formula & space group & theory & lowest optical-branch frequency at the BZ center (negative for an imaginary mode) [cm^-1] \\
\hline
hexagonal La$_{2}$PtZnSi$_{2}$ & P$\bar{6}$m2, #187 & PET-OMAD-S (machine-learned potential) & -38.39 \\